compound & symmetry & system & method & result \\
\hline
Hf2SnSiO8 & I-4m2 & +2.4% uniaxial strain along [110], other dimensions held & r2SCAN & elastic strain energy 5.738 meV atom⁻¹; uniaxial normal stress (compression negative) 6.292 GPa \\
Ba$_{3}$CoNbO$_{7}$ & Aea2, no. 41 & - & PBE+U & highest spin magnetic moment among all atomic sites 2.910 μB \\
Pt3Cd3Zn2 & Pmm2 & - & PET-OMAD-S (machine-learned potential) & bulk modulus 150 GPa \\
AlCl3 & C2/m & -1.5% biaxial strain in the (001) plane & PET-MAD-S 1.6+D3(BJ) (machine-learned potential) & elastic strain energy 3.446 meV atom⁻¹; mean in-plane normal stress in the tension-positive convention -1.722 GPa \\